{"formula": "monoclinic Ir3Rh15Al17Ga", "sg": "Cm", "xc": "DFT (PBEsol)", "electronic density of states near the Fermi level (within about 0.4 eV) [states/eV per atom]": 0.349}
{"formula": "orthorhombic NbWS3Te", "sg": "Pmm2", "case": "Ga(W) (10-fold site), 1/4 substitution", "xc": "r2SCAN+rVV10", "lattice parameter along the a axis [angstrom]": 3.309, "b [angstrom]": 13.53, "cell parameter along the c axis [angstrom]": 5.641, "average distance from the dopant site to its 2 nearest neighbors [angstrom]": 2.360, "change in average atomic volume [%]": 0.896}
{"formula": "monoclinic Ni3Al2ZnGa", "sg": "C2/m", "xc": "SCAN", "electronic density of states near the Fermi level (within about 0.4 eV) [states/eV per atom]": 0.469}
{"formula": "monoclinic Cd2Al7GeAs8S2", "sg": "Cm", "case": "two widely spaced dopants", "xc": "TM", "remark": "doubtful: it includes the strain energy of another functional's geometry", "energy of the pair relative to the two isolated defects [eV]": 0.022}
{"formula": "triclinic Bi4V2O11", "sg": "P-1", "case": "v(O)^{×} (site 5 of 6), 34-atom supercell", "xc": "DFT (PBEsol)", "remark": "doubtful: the moment doesn't fit the electron count, so bands are partly filled on this k-mesh", "total magnetic moment per cell [μ_B]": 1.704, "largest atomic spin magnetic moment [μ_B]": 0.823}
{"formula": "LaCuO3", "sg": "R-3c", "case": "Te substituting for Cu, 1 in 8", "xc": "hybrid DFT (HSE06)", "electronic density of states near the Fermi level (within about 0.4 eV) [states/eV per atom]": 0.108}
{"formula": "orthorhombic Ti2Ga", "sg": "Cmcm", "xc": "r2SCAN+SOC", "electronic density of states near the Fermi level (within about 0.2 eV) [states/eV per atom]": 0.859}
{"formula": "chalcopyrite cadmium silicon diphosphide", "case": "Mn(Cd), 1/10 substitution", "xc": "mBJ", "total magnetic moment per cell [μ_B]": 5, "largest atomic spin magnetic moment [μ_B]": 4.065}